* TaMo3S8 in P-6m2, +3% biaxial strain in the (0001) plane: PBE+D3(BJ) density of states N(E) averaged over approximately E_F ± 0.4 eV 0.182 states/eV per atom, strain energy 25.49 meV per atom, mean in-plane stress σ_∥ (positive = tensile) 7.522 GPa
* HfTa in I41/amd: PBE density of states N(E) averaged over approximately E_F ± 0.4 eV 1.573 states/eV per atom, energy relative to the Cmmm ordering 0.382 meV per atom
* Ru2CoIrSi8 in R3m: PBEsol density of states N(E) averaged over approximately E_F ± 0.4 eV 0.417 states/eV per atom
* HfTi4Cr2N7 in R3m: r2SCAN density of states N(E) averaged over approximately E_F ± 0.4 eV 0.323 states/eV per atom, spin polarization near the Fermi level -14.73 %, maximum spin magnetic moment on a single atom 2.297 Bohr magnetons
* lautite (CuAsS), +2% biaxial strain parallel to (001): LDA density of states N(E) averaged over approximately E_F ± 0.4 eV 0.121 states/eV per atom, strain energy 4.465 meV per atom, mean in-plane stress σ_∥ (positive = tensile) 1.940 GPa
* TaSi5Ge6 in P-4m2, external pressure of 2 GPa: r²SCAN+rVV10 density of states N(E) averaged over approximately E_F ± 0.4 eV 0.284 states/eV per atom
* Ti2Mo2C3Si in P63/mmc: LDA density of states N(E) averaged over approximately E_F ± 0.4 eV 0.449 states/eV per atom
* TaNb4CrN6 in P3m1, uniaxial strain ∥ [11-20]: -0.8%: PBEsol density of states N(E) averaged over approximately E_F ± 0.4 eV 0.301 states/eV per atom, strain energy 1.172 meV per atom, uniaxial stress σ (positive in tension) -4.445 GPa
* Zr3NbTi4Si8 in Pmm2: revPBE density of states N(E) averaged over approximately E_F ± 0.4 eV 0.590 states/eV per atom
* PbHfCSn in P3m1: r²SCAN+rVV10 density of states N(E) averaged over approximately E_F ± 0.4 eV 0.371 states/eV per atom
* Co3NiSi8 in C2/m, -1% biaxial strain parallel to (001): PBE density of states N(E) averaged over approximately E_F ± 0.4 eV 0.262 states/eV per atom, strain energy 2.250 meV per atom, mean in-plane stress σ_∥ (positive = tensile) -2.735 GPa
* B13Ge2 in R-3m: RPBE density of states N(E) averaged over approximately E_F ± 0.4 eV 0.132 states/eV per atom
* CrVSe4 in Imma, external pressure of 2 GPa: r2SCAN density of states N(E) averaged over approximately E_F ± 0.4 eV 0.522 states/eV per atom, spin polarization near the Fermi level 64.37 %, maximum spin magnetic moment on a single atom 2.699 Bohr magnetons
* SnSi5C4Ge2 in P3m1: r2SCAN density of states N(E) averaged over approximately E_F ± 0.4 eV 0.124 states/eV per atom
* Hf4Co7Ge6 in Im-3m: PBE density of states N(E) averaged over approximately E_F ± 0.4 eV 0.489 states/eV per atom
* HfCo6Ge6 in P6/mmm, uniaxial strain ∥ [11-20]: -1%: PBEsol density of states N(E) averaged over approximately E_F ± 0.4 eV 0.697 states/eV per atom, strain energy 1.163 meV per atom, uniaxial stress σ (positive in tension) -2.897 GPa
* Nb3ReS4Se4 in P3m1, -1% biaxial strain in the (0001) plane: GFN1-xTB (tight binding) (remark: doubtful: it relaxed to a cell whose proportions differ from the given one's by over 8%) density of states N(E) averaged over approximately E_F ± 0.4 eV 0.936 states/eV per atom, strain energy 0.773 meV per atom, mean in-plane stress σ_∥ (positive = tensile) -1.025 GPa
* TiIr3O8 in C2/m, uniaxial strain ∥ [010]: +3.6%: PBEsol density of states N(E) averaged over approximately E_F ± 0.4 eV 0.420 states/eV per atom, strain energy 15.06 meV per atom, uniaxial stress σ (positive in tension) 13.25 GPa
* Cr2MoO9 in Cmmm, in the W2MoO9 lattice: PBEsol density of states N(E) averaged over approximately E_F ± 0.4 eV 0.403 states/eV per atom, spin polarization near the Fermi level -21.13 %, maximum spin magnetic moment on a single atom 0.172 Bohr magnetons
* Mn3Fe9Co4 in Pmmm, uniaxial strain ∥ [001]: +1.5%: PBE density of states N(E) averaged over approximately E_F ± 0.4 eV 0.980 states/eV per atom, spin polarization near the Fermi level 14.84 %, maximum spin magnetic moment on a single atom 2.446 Bohr magnetons, strain energy 1.282 meV per atom, uniaxial stress σ (positive in tension) 2.342 GPa
* Sr2Co5Cd5 in P-6m2, in the Sr2Pt5Cd5 lattice: AM05 (remark: doubtful) density of states N(E) averaged over approximately E_F ± 0.4 eV 0.950 states/eV per atom
* WRuIr2O8 in Cmmm, +1% biaxial strain parallel to (010): PBE density of states N(E) averaged over approximately E_F ± 0.4 eV 0.427 states/eV per atom, mean in-plane stress σ_∥ (positive = tensile) 5.941 GPa
* NbVW2Ge4Si4 in Pmmm, under +2.25% shear between [010] and [100]: PBEsol density of states N(E) averaged over approximately E_F ± 0.4 eV 0.318 states/eV per atom
* Li3Fe3PdO8 in R-3m, +0.8% biaxial strain parallel to (0001): LDA density of states N(E) averaged over approximately E_F ± 0.4 eV 0.630 states/eV per atom, spin polarization near the Fermi level -6.44 %, maximum spin magnetic moment on a single atom 3.773 Bohr magnetons